Calculated properties

formula; space group; case; experimental value; theory; remark; result
Zr4V4Al3Ga; Amm2; -; -; PBEsol; without LO-TO splitting; highest optical phonon frequency at Γ 366 1/cm
Ga3AlAs2N2; #35; -; -; PET-OMAD-S (machine-learned potential); -; ΔHf -0.28 eV/atom
WIr2Cu; #139; -; -; HISS; -; calculated VBM–CBM gap 0.00 eV
ICl3; P-1; at 6 GPa; -; HSE06+D3; -; "longest I–neighbour distance in the first coordination sphere 2.337 Å; volume change -28.55 %"
Al7P3As3Sb; #160; on the lattice of Ga7P3As3Sb; -; GW (G₀W₀@r2SCAN); -; calculated Eg (direct) 1.836 eV
TiV4W; #216; -1% biaxial strain in the (001) plane; -; PBEsol; -; "electronic density of states near the Fermi level (within about 0.2 eV) 1.465 states/eV per atom; E_strain 2.117 meV per atom; mean in-plane stress (negative in compression) -2.616 GPa"
Ba2Zn3; #166; -; -; LDA; -; mean atomic volume 30.0 Å^3/atom
gamma-TeO2; P212121; +4.5% shear strain between [010] and [001]; unstrained TeO2 (paratellurite, P41212): static permittivity 23.44 (single crystal, 300 K); N12; -; static dielectric constant κ 15.3
Li2SnGeS4; Cm; -; -; PBEsol; -; ΔHf -0.81 eV/atom
CdZn2In2O6; #160; +1.5% biaxial strain in the (11-20) plane; -; HSE06; -; calculated VBM–CBM gap 1.96 eV
VFeIrNi; P-1; -; -; PBEsol; doubtful; net spin moment 0.38 μ_B/atom
CrMo2Os6Si3; #71; on the lattice of CrMo2Fe6Si3; -; r2SCAN; doubtful: it relaxed to a cell whose proportions differ from the given one's by over 8%; net spin moment 0.17 μ_B/atom